| formula | system | theory | remark | shortest bond length Ge-Ge [Å] | longest bond length Ge-Ge [Å] | bond length Ge-Al (to the adsorbate) [Å] |
|---|---|---|---|---|---|---|
| bare Ge(100), with buckled dimers (p(2×2)) | surface Ge atom (bonded to 3 Ge, and to Al of the adsorbate; 0.3 Å below the adsorbate-free surface's top heavy atom; one of 2 alike) beside the adsorbed product of the step AlMe2* → AlMe* + Me* (earlier: AlMe3 monomer dissociates at its bond to Me), coverage 0.78 per nm² | r2SCAN+rVV10 | the product may have lower forms | 2.51 | 2.52 | 2.49 |